Simulation summary

Mg2ZrCu [I4/mmm] | r2SCAN-L | DOS near E_F (about ±0.2 eV) 0.499 states/eV per atom
VFeSb [P6_3/mmc], ε_[1-100] = +1.5%, uniaxial | optB86b-vdW | DOS near E_F (about ±0.2 eV) 1.425 states/eV per atom